Compound & Space group & Theory & Result \\
\hline
CsScH2As2O8 & P-1 & r²SCAN & C11 65.2 GPa; C12 26.9 GPa; C13 25.9 GPa; C22 95.7 GPa; C23 36.8 GPa; C33 77.5 GPa \\
HfPtAu & P4/mmm & r²SCAN & volume per atom 17.7 A^3/atom \\
Na2Ga2SeS2 & C2/m & r²SCAN with spin–orbit coupling & valence-band spin splitting 0.00 meV; k-linear spin-splitting coefficient of the valence band 0.00 eV Å; spin splitting of the conduction band 0.00 meV; spin-splitting strength α in the conduction band 0.00 eV Å \\
LaPt5Si3 & Cmcm & r²SCAN & interband contribution to ε2 at 0.5 eV 35; interband contribution to ε2 at 0.75 eV 31; interband contribution to ε2 at 1 eV 28; interband contribution to ε2 at 1.25 eV 26; interband contribution to ε2 at 1.5 eV 22; interband contribution to ε2 at 2 eV 18 \\
Ti4C2AsSe & P-6m2 & r²SCAN & calculated band-gap energy 0.00 eV \\
Ba6Sr3In & P21/m & r²SCAN & minimum Ba–In interatomic distance 3.63 Å; minimum Sr–In interatomic distance 3.78 Å; minimum Ba–Sr interatomic distance 4.12 Å; shortest Sr–Sr distance 4.30 Å \\
KYMnSe3 & Cmcm & r²SCAN+rVV10 & ⟨V_Bader⟩(K) 21.7 Å3; ⟨V_Bader⟩(Y) 15.1 Å3; ⟨V_Bader⟩(Mn) 14.1 Å3; ⟨V_Bader⟩(Se) 37.6 Å3 \\
Na2InPuI6 & R3 & r²SCAN+U & local magnetic moment on Pu 4.94 Bohr magnetons \\